The reaction O-H* + (O)2Si(SiCl3)Cl* → (O)3Si(SiCl3)* + HCl (later ligand exchange; following O-H* + Si2Cl6 → O-Si(SiCl3)Cl2* + HCl and then O-H* + O-Si(SiCl3)Cl2* → (O)2Si(SiCl3)Cl* + HCl; the grafted Si is bonded to two O of the surface; SiCl3 = trichlorosilyl) on amorphous SiO2 surface with an OH density of 4.1 nm⁻² (lateral cell area of 1.45 nm²) was studied in r2SCAN+rVV10 (remark: this method missed its lab check on barriers; may be largely strain; one patch of a glass that a learned potential made), where its Ea equals 2.76 eV and its reverse activation barrier measured from the adsorbed final state equals 0.91 eV.